{"formula": "rhombohedral CsSbCl₆", "sg": "R-3", "case": "+2.4% biaxial strain in the (0001) plane, other dimensions held", "xc": "HSE06+BSE", "binding energy of the first direct exciton [eV]": 2.171, "lowest bright exciton energy [eV]": 1.982}
{"formula": "orthorhombic TaNb₂P₃", "sg": "Imm2", "xc": "SevenNet-l3i5+D3(BJ) (machine-learned potential)", "remark": "without LO-TO splitting", "top zone-centre optical mode [cm⁻¹]": 343}
{"formula": "monoclinic YAlO₃", "sg": "P2₁/m", "xc": "PET-OMAD-S (machine-learned potential)", "remark": "without LO-TO splitting", "top zone-centre optical mode [cm⁻¹]": 758}
{"formula": "orthorhombic ordered Rb₀.₅K₀.₅AuSe₀.₅S₀.₅", "sg": "Amm2", "case": "-1% biaxial strain in the (001) plane", "xc": "r²SCAN+SOC", "average volume per atom [A^3/atom]": 30.0}
{"formula": "triclinic W₂Al₂S₅O₃", "sg": "P1", "xc": "LDA", "electronic DOS in a window of about ±0.4 eV centered on the Fermi energy [states/eV per atom]": 0.325}
{"formula": "trigonal K₃Ta₂NbO₉", "sg": "P-3m1", "xc": "PBEsol", "computed smallest direct gap [eV]": 2.111}
{"formula": "trigonal ordered Mg₀.₂₅Cd₀.₅Hg₀.₂₅Se", "sg": "P3m1", "xc": "PBEsol", "lowest optical phonon frequency at Γ (imaginary shown as negative) [cm⁻¹]": 22.64, "κl,avg (300 K) [W/(m·K)]": 2.351, "lattice thermal conductivity κ⊥ (normal to c) at 300 K [W/(m·K)]": 2.756, "c-axis lattice thermal conductivity at 300 K [W/(m·K)]": 1.540, "directionally averaged lattice thermal conductivity at 300 K without isotope scattering [W/(m·K)]": 2.396}
{"formula": "orthorhombic Ge₂Si", "sg": "Imm2", "case": "-1.5% uniaxial strain along [001]", "xc": "PBEsol", "E(ε) − E(0) [meV atom⁻¹]": 1.570, "uniaxial stress (+ tensile, − compressive) [GPa]": -1.523}
{"formula": "monoclinic Ir₂SbAsSe₂", "sg": "P2₁", "xc": "r2SCAN", "εs": 19.9}
{"formula": "orthorhombic TiNbGe", "sg": "Pmmn", "case": "on the lattice of TiMoGe", "xc": "HSE06", "computed energy band gap [eV]": 0.00}
{"formula": "rhombohedral Sc₂SbS", "sg": "R-3m", "xc": "PBEsol", "electronic DOS in a window of about ±0.2 eV centered on the Fermi energy [states/eV per atom]": 0.477, "⟨vF⟩ [10⁵ m/s]": 4.701, "Voigt–Reuss–Hill shear modulus [GPa]": 50.54, "polycrystalline Young's modulus (Hill) [GPa]": 127.2, "stiffness matrix element C11 [GPa]": 142.6, "stiffness matrix element C12 [GPa]": 43.94}
{"formula": "Na2Li2Cl3Br", "sg": "P4/mmm", "xc": "r²SCAN+D3(BJ)", "average volume per atom [A^3/atom]": 20.1}